Compound & Case & Theory & Remark & Effective correlation energy U [eV] \\
\hline
N on O's site in amorphous InGaZnO4 of low density (5.24 g/cm³) & mean over 6 sites with 2 Ga + 1 Zn around the replaced O & HSE06 & a learned potential made the glass; not checked against measurements, and a related check on crystals missed; a single hole may be bound too weakly & 0.79 \\